compound & symmetry & case & functional & remark & result \\
\hline
amorphous form of In₂O₃ & - & O atom (bonded to 3 In at 2.05 to 2.11 Å), defect-free, melt-quenched sample 5 & r2SCAN meta-GGA & such values missed their lab check; a learned potential made the glass & C_Q (e²qQ/h) of ¹⁷O 5.41 MHz; quadrupole asymmetry parameter η 0.14 \\
tungsten disilicide & I4/mmm, No. 139 & migration of the nitrogen interstitial & RPBE on rescaled r²SCAN geometries & not checked against measurements & migration energy for three-dimensional diffusion excluding zero-point energy 1.62 eV; migration energy Em for three-dimensional diffusion including r2SCAN ZPE 1.57 eV \\
gaseous ZrCl3(dmae) & - & name: trichloro(2-dimethylaminoethoxo)zirconium & ωB97X-D3(BJ) & - & zero-point vibrational energy 4.113 eV \\
ordered Hf₀.₅Zr₀.₅O₂ & Pc, No. 7 & complex of substitutional tantalum on the hafnium site and substitutional aluminum on the zirconium site, ordered alloy, ground-state structure in each charge state & DD-r²SCAN & its two charges lie on unlike sites or axes; not checked against measurements & (1-/2-) defect level above the top of the valence band 5.74 eV; pressure dependence of the (-1/-2) level above EV, d(ET − EV)/dP 39 meV/GPa; pressure dependence of the (-1/-2) level depth below EC, d(EC − ET)/dP -25 meV/GPa \\
heavily doped InP (F-43m) with 3.12% substitution of In by Ca ([Ca] = 6.1×10²⁰ cm⁻³) & - & non-SOC calculation, ordered array of charge-neutral dopants, undoped r2SCAN+rVV10 cell parameters & LAK on r²SCAN geometries & not checked against measurements & Fermi velocity relative to that of the undoped band, corrected for supercell zone folding 0.82; retained spectral weight (unfolded band, Fermi surface) 85 %; Ca character of the band at the Fermi surface 2.3 %; site-projected band weight at the Fermi surface (replaced atom, before doping) 0.8 % \\
bare Ir(111) surface & - & band of the Ir-C stretch of CH3 bonded to Ir (one mode per cell) at the reacting site before the step Me* + H* → CH4 (earlier: CH4 dissociates at a bond to H), 1.0 nm² surface cell & DFT (PBEsol) & such values missed their lab check in r2SCAN+rVV10 & vibrational frequency in the harmonic approximation 509 1/cm \\
4H-silicon carbide & P6₃mc, No. 186 & complex of antisite carbon on the silicon sublattice and substitutional boron on the silicon site, 4H polytype, 0 charge state, C1 symmetry & HSE06 at r²SCAN's lattice & further local modes may be missing & length of the defect's shortest C-C bond 1.570 Å; average distance between the defect B atom and 3 neighboring C atoms 1.641 Å \\
amorphous Zr2Al2O7 & - & reaction Al-O + H2 → Al-H + H-O of one molecule with one Al-O bond, at one 1.73 Å bond picked as typical, with the attacked Al bonded to 4 O, and the leaving O to 2 Al and 1 Zr at angles of 117° and 130° to the bond & transition-state theory on r²SCAN+rVV10 & not checked against measurements; a learned potential made the glass; other bonds change too; may be several orders of magnitude too high; the search is unsure in glasses with a metal; includes the molecule's move from another atom, where it may react more easily; rough, as the saddle's unstable mode wasn't resolved; the attacked bond doesn't fully break; no tunnelling or back reaction & log10(k/s⁻¹) at 25 °C, with the molecule already next to the bond -3.0 \\
a-Al₂O₃/a-In₃GaZn₂O₈ stack & - & O atom (bonded to 2 Al at 1.76 to 1.84 Å and 1 Ga at 1.80 Å; 2.8 Å from the defect's centre; 0.2 Å into the amorphous Al2O3 from the interface) at an O vacancy with added F (charge +1; 1.2 Å into the amorphous In3GaZn2O8 from the interface) in a stack & HSE06 ΔSCF & atoms' shifts narrowly missed their lab check; one small model of the interface & O 1s CLS vs. mean BE inside defect-free a-Al₂O₃ 0.33 eV \\
amorphous InGaZnO₄ with a surface OH density of 6.9 nm⁻² & - & band of the umbrella of CH3 bonded to Al (2 modes per cell) at the reacting site before the step O-H* + O-AlMe2* → (O)2AlMe* + CH4 (earlier: AlMe3 monomer binds at O-H and loses Me as CH4), 1.2 nm² surface cell & DFT (PBEsol) & not checked against measurements; one small patch, and a learned potential made the glass; rough, from few k-points & total in-plane IR intensity per cell (both components added) 67 km/mol \\
Ru & P63/mmc & cleavage through a sheet of Nb on Ru sites in the (0001) plane, 3.95 Nb per nm² or 1 per 4 primitive cells of the plane, neutral cell, cut between atomic planes 2.13 Å apart & r²SCAN+rVV10 on r²SCAN geometries & the same calculation in r2SCAN missed its lab check & change in relaxed ideal work of fracture per Nb atom (energy at the new surface minus that in the bulk, negative if embrittling) -0.22 eV; relative change in relaxed cleavage energy compared with the pristine crystal -2.1 % \\
precursor complex for the gas-phase SiCl(CH₃)₃ + GeH₂ → CH₃GeH₂SiCl(CH₃)CH₃ insertion & - & spin-zero state & ωB97M-V//ωB97X-D3(BJ) & not checked against measurements & enthalpy relative to the separated reactants at 298 K -41.4 kJ/mol \\
amorphous ternary oxide containing gallium and zinc in a mole ratio of 5 to 1 & - & Zn atom (bonded to 4 O; 3.38 Å from the defect) at an O vacancy (charge +2; the missing O was bonded to 2 Ga and 1 Zn; nearest metals Zn at 2.1 Å, Ga at 2.4 Å, Ga at 2.6 Å, Ga at 2.9 Å and Ga at 3.2 Å) & HSE06 on r²SCAN geometries & such values missed their lab check; a learned potential made the glass & QCC C_Q for Zn-67 43.3 MHz \\
shorted capacitor of tetragonal (P42/nmc) Hf0.5Zr0.5O2 (100) between O-ended RuO2(100) electrodes & - & 8 cation planes thick, ordered alloy, clamped to the polar phase's lattice, pseudocubic indices, fourfold axis in the plane along the polar phase's long axis, rutile RuO2 strained to fit the film, abrupt single-domain model & RPBE on r²SCAN+rVV10 geometries & the same calculation in HSE06 missed its lab check; an electrode reconstructed & mean electron SBH of the two contacts 2.58 eV; ΦBp (mean of top and bottom interfaces) 1.73 eV \\
a-In–Ga–Zn–O with cation ratio In:Ga:Zn = 1:2:1 & - & Ga atom (neighbours O at 1.83, 1.90 and 1.93 Å; H at 1.54 Å; nearest metal Zn at 2.82 Å; 1.54 Å from the defect) at an O vacancy holding one H (charge +1; as H on metal; the missing O was bonded to 1 In and 2 Ga; nearest metals Ga at 1.7 Å, In at 2.7 Å, Ga at 2.9 Å, Ga at 3.0 Å and Zn at 3.1 Å) & HSE06 ΔSCF on r²SCAN geometries & not checked against measurements; a learned potential made the glass; without the cell's charged background, about 0.2 eV higher per unit of positive charge & Ga 2p core-level binding energy shift relative to the Ga average in the defect-free film -0.19 eV \\
aqueous cleavage of the Si-N bond of SiCl(OH)2-NHSiH3 (a cluster model of nitride with leftover Cl) by HF with HCl & - & 3 more waters included explicitly, 1 mol dm⁻³ etchant with its components already associated, proceeds associatively & ωB97M-V/SMD//B3LYP-D4 & this method missed its lab check; the change with temperature is unreliable; ωB97M-V's Si-N barriers are far below those from measured etch rates & overall free-energy barrier ΔG‡ (80 °C, largest climb from the reactants or any earlier minimum) 50.3 kJ/mol; log10(k_Eyring/s⁻¹) per bond at 80 °C with 1 mol/L pre-associated etchant 5.4 \\
post-reactive complex in the gas-phase reaction of Rh(CH₂CHCH₂)(CO)₂ with CH₃SH to give Rh(CH₃S)(CO)₂ and CH₃CHCH₂ & - & spin-zero state & ωB97X-D3(BJ) & - & H-C internuclear distance for the bond formed in going from reactants to products 1.10 Å; Mayer bond order (MBO) of the H–C bond created during the reaction 0.96 \\
SiH₃SiHSiH₃–H bond-breaking step Si₃H₈* → SiH₃SiHSiH₃* + H* on Si-terminated Mo₃Si(110) with 3.7 PF₃ nm⁻² preadsorbed & - & supercell area of 1.35 nm² & harmonic transition-state theory on optB88-vdW//rev-vdW-DF2 & the same calculation in rev-vdW-DF2 missed its lab check on clean surfaces' barriers; the barrier may be too high, as the path starts above the reactants' lowest state; the layer rearranges into a higher form than its reference, and a lower one may exist & log10 of the probability of reaction per impinging gas molecule at 300 °C, provided the layer does not block it -3.3 \\
ferroelectric orthorhombic hafnium oxide & - & substitutional lutetium on the hafnium site, charge +1, spin 1, about C1 symmetry, nucleus: O with 2 Hf at 2.02 to 2.13 Å and 1 Lu at 2.39 Å, 2.96 Å from the atom with the most spin & HSE06 hybrid DFT & a lower, rearranged state exists; the electron may be partly the host's own & net p-electron spin within the atom's projector augmented-wave sphere 0.341 electrons \\
H interstitial in amorphous In-Ga-Zn-O (In:Ga:Zn = 3:1:1) & - & 168-atom cell, configuration 7 & HISS + transition-state theory with r²SCAN prefactors & a learned potential made the glass; the activation energy is too high, to judge by measurements & log10(D [cm²/s]) (q = +1, T = 100 °C) -17.3; log10(D [cm²/s]) (q = +1, T = 200 °C) -13.9; log10(D [cm²/s]) (q = +1, T = 300 °C) -11.7; log10(D [cm²/s]) (q = +1, T = 400 °C) -10.1 \\
WSe2 & - & recoiling W atom, 2H polytype, bonded to 6 Se, 150-atom cell at 0 K, at r2SCAN+rVV10's lattice, kicked about 3° off [0001], 48° from pointing at a bonded neighbour, on a line that passes 0.2 Å from the Se atom 4.9 Å ahead, one trajectory after a recoil of 17.2 eV & RPBE on r²SCAN geometries & not checked against measurements; run without spin, though a magnetic state lies lower & stored defect energy after relaxation 8.10 eV \\
bare tetragonal W2N(001), of the β-Mo2N type & - & etch step XeF2(g) → F (on 1 W) + XeF (near the surface, with no covalent bond to it) (XeF2 breaking its Xe-F bond), 1.46 nm² supercell & r²SCAN+rVV10 & the surface is metastable, as it has a lower form & change in zero-point energy from the separated reactants to the product 0.01 eV \\
O_i near the interfaces of the Hf₀.₅Zr₀.₅O₂/SiO₂/Si(001) stack & - & depth 0.9 Å in a-SiO₂ from interface 1, top Si(001) face/SiO₂, binds to 2 Si in charge state +1 and to 2 Si in charge state -2 & r2SCAN meta-GGA & one site in one model; one charge is only metastable; its rebonding leaves an atom further out short of a bond; the defect moves or rebonds away from this site; not converged with the cell's size; its depth differs with its charge; the same calculation in HSE06 missed its lab check & Et − Ev (-1/-2), Si -1.49 eV \\
saddle point for N migration into the Mo(100) surface & - & 5.0 N/nm² (4/cell), weakest-bound adatom, surface ↔ subsurface (≤ 2.15 Å deep), most stable site of each, rest on the surface & rev-vdW-DF2 & - & largest N-induced displacement of a host atom (all N atoms in the cell combined) 0.46 Å; substrate distortion energy E_dist per cell from all nitrogen atoms combined 2.41 eV \\
ordered In₀.₂₅Al₀.₇₅P & P4̄3m, No. 215 & substitutional platinum on the indium site, ordered alloy, chemical potentials referenced to the elemental phases & r²SCAN with HSE06 band edges & not checked against measurements & defect formation energy E^f for a mid-gap Fermi level 1.76 eV; defect charge state q (EF at midgap) 0.00 e \\
amorphous ternary oxide containing indium and zinc in a mole ratio of 1 to 2 & - & O atom (bonded to 1 In and 3 Zn; 3.16 Å from the defect) at an O vacancy holding one H (charge -1; as H on metal; the missing O was bonded to 4 Zn; nearest metals Zn at 1.6 Å, Zn at 1.6 Å, Zn at 1.8 Å, Zn at 2.1 Å and Zn at 3.3 Å) & r2SCAN meta-GGA & not checked against measurements; a learned potential made the glass; it may ionize in a larger cell; metals trap two of the electrons, and in HSE06 such forms are almost never as stable as charge +1; without the cell's charged background, about 0.2 eV higher per unit of positive charge; with the core hole its sign may differ & O 1s binding energy shift without final-state effects, relative to the O average in the defect-free film 0.17 eV; O 1s BE shift (initial state only, same atom, defective minus pristine) -0.08 eV \\
Si₂Ge-back-bonded Ge dangling bond near the interface of SiO₂ with strain-free Si₀.₇₅Ge₀.₂₅(001) & - & 1.4 Å into the Si0.75Ge0.25 from interface 1, total charge 0, reaction: Ge• + HF → Ge-F + H & HSE06 hybrid DFT & one path at one site in one model; the released atom ends up bonded, not free; not checked against measurements & initial-state energy on the reaction path, measured from the bare neutral dangling bond and isolated HF 0.02 eV; energy of the transition state with respect to the neutral dangling bond plus free HF 1.78 eV; FS energy referenced to the separated reactants, neutral dangling bond and gas-phase HF 0.70 eV \\
polar o-Hf₀.₅Zr₀.₅O₂ co-doped on the cation sublattice with Mg (3.12%) and Ta (6.25%) & - & 0 GPa, one Zr₁₅Hf₁₄Ta₂MgO₆₄ quasirandom supercell, spatially uniform +P to −P switching, cross-plane oxygen motion through Pbcm & DFT (PBEsol) & not checked against measurements & barrier height for polarization switching 147.7 meV per formula unit; ΔE between final and initial polarization states, E_final − E_initial, with dopants kept on their original sites -1.3 meV per formula unit; half the switched polarization along c 67.7 μC/cm² \\
amorphous In-Ga-Zn oxide (In:Ga:Zn = 2:1:3) & - & O atom (bonded to 4 Zn; 3.69 Å from the defect) at interstitial H (charge +1; as a hydroxyl; nearest metals Zn at 2.3 Å, Zn at 2.5 Å, Zn at 2.5 Å, Zn at 2.6 Å and Ga at 2.8 Å) & LAK on r²SCAN geometries & such values missed their lab check; a learned potential made the glass & C_Q (e²qQ/h) of ¹⁷O -1.48 MHz \\
H₃PO₄-mediated splitting of the Ti–O bond in the Ti(OH)₃-OSi(OH)₃ cluster model of titanium silicate in aqueous media & - & 3 additional explicit water molecules, 1 M etchant, alternative to the lowest pathway found, incoming group binds to the metal first & PBE0-D3(BJ)/SMD//B3LYP-D4 & this method missed its lab check; the metal has fewer neighbors than in many solids, so may react far more easily than its film; the metal may hold too few waters; ωB97M-V's barriers on metals are below measured ones; forms with a further bridge, which can be much lower, were left out & overall free-energy barrier ΔG‡ (25 °C, largest climb from the reactants or any earlier minimum) 46.0 kJ/mol \\
amorphous form of Ga₂O₃ & - & Ga atom (with a share of the trapped electrons; neighbours O at 1.84, 1.88 and 1.95 Å; nearest metal Ga at 2.42 Å; 2.97 Å from the defect) at interstitial H (charge -1; as a hydroxyl; nearest metals Ga at 2.4 Å, Ga at 2.5 Å, Ga at 2.8 Å, Ga at 3.0 Å and Ga at 3.0 Å) & HSE06 ΔSCF on r²SCAN geometries & not checked against measurements; a learned potential made the glass; metals trap two of the electrons; includes a lasting rearrangement of the glass; without the cell's charged background, about 0.2 eV higher per unit of positive charge & Ga 2p core-level binding energy shift relative to the Ga average in the defect-free film -0.06 eV \\
Ga on Hf's site near the interface of amorphous HfO2 on amorphous In3GaZn2O8 & - & 5.8 Å into the amorphous HfO2 from interface 2, at a site bonded to 6 O & HISS & one site in one model; shallow levels aren't counted & energetically favored charge state with the Fermi level at the top of the valence band of amorphous In₃GaZn₂O₈ 1 e; equilibrium defect charge in the n-type limit, EF = EC of amorphous In₃GaZn₂O₈ -1 e \\